Simulation summary

According to r2SCAN+rVV10, an N atom (in C12H33N4Zr; bonded to 2 C and Zr; one of 3 alike) of reacted Zr(NEtMe)4 (turned into C12H33N4Zr (with H from the slab, on O)) on amorphous Al2O3 with 7.2 OH per nm² (coverage 0.45 per nm²) (remark: one small patch, and a learned potential made the glass; the surface is metastable, as it has a lower form; other products may be lower) has a N–C bond length of 1.46 Å, a N–Zr bond length of 2.06 Å and a z − z(top heavy atom of the adsorbate-free surface) of 2.1 Å.
At the r2SCAN+rVV10 level, an N atom (bonded to 2 C and Si) of intact adsorbed SiMe2(NMe2)2 on bare Cu2O(111) (coverage 0.81 per nm²) (remark: another termination may be more stable; the surface is metastable, as it has a lower form) shows a N–C bond length of 1.46 Å, a N–Si bond length of 1.73 Å and a z − z(top heavy atom of the adsorbate-free surface) of 2.2 Å.
At the r2SCAN+rVV10 level, an N atom (in C4H11N2Zr; bonded to 2 C and Zr, and to Zr of the surface) of the adsorbed product of the step O-Zr(NMe2)3* → O-Zr(NMe2)(NMeCH2)* + HNMe2 (earlier: Zr(NMe2)4 binds at O-H and loses NMe2 as HNMe2) on hydroxylated monoclinic ZrO2(-111), with 4.5 bridging OH per nm² (coverage 0.75 per nm²) (remark: the product may have lower forms) shows a N–C bond length of 1.46 Å, a N–Zr bond length of 2.16 Å, a N–Zr bond length to the surface of 2.58 Å and a z − z(top heavy atom of the adsorbate-free surface) of 1.1 Å.
At the r2SCAN+rVV10 level, an N atom (bonded to 2 C and Hf, and to Zn of the surface; one of 2 alike) of intact adsorbed Hf(NMe2)4 on ZnO(0001) (wurtzite, hydroxylated, 5.6 bridging OH/nm²) (areal coverage of 0.92 per square nanometer) (remark: the slab has an unscreened polarization field; a bond of the surface opens) shows a N–C bond length of 1.46 Å, a N–Hf bond length of 2.23 Å, a N–Zn bond length to the surface of 2.07 Å and a z − z(top heavy atom of the adsorbate-free surface) of 0.9 Å.
According to r2SCAN+rVV10, an N atom (bonded to 2 C and Hf, and to Rh of the surface; one of 2 alike) of intact adsorbed HfCp(NMe2)3 on clean Rh(111) surface (areal coverage of 1.01 per square nanometer) (remark: partly dissociated, with a bond stretched by over 18%) has a N–C bond length of 1.46 Å, a N–Hf bond length of 2.13 Å, a N–Rh bond length to the surface of 2.16 Å and a z − z(top heavy atom of the adsorbate-free surface) of 2.3 Å.
According to r2SCAN+rVV10, an N atom (in a molecule with no bond to the surface; bonded to 2 C and Ta; one of 5 alike) of intact adsorbed Ta(NMe2)5 on low-cristobalite SiO2 (101) facet terminated by single silanols at 4.9/nm² (areal coverage of 0.61 per square nanometer) (remark: at best metastable, as a reacted form is lower) has a N–C bond length of 1.45 Å, a N–Ta bond length of 2.03 Å and a z − z(top heavy atom of the adsorbate-free surface) of 5.4 Å.